First-principles data

* TiTaN₂ in I4₁/amd, F bound to the Ti vacancy, F environment N_6Ta_2Ti_1: r²SCAN (remark: not checked against measurements; the real crystal is probably full of vacancies, unlike this ideal one) binding energy of interstitial F to the vacancy (positive if they attract, without zero-point energy) 1.50 eV, binding energy of interstitial F to the vacancy (positive if they attract, with zero-point energy) 1.50 eV